Computed values

YNbS4 (P2/c, no. 13) | HSE06 | average distance from the Y site to its 8 nearest neighbors 2.846 angstrom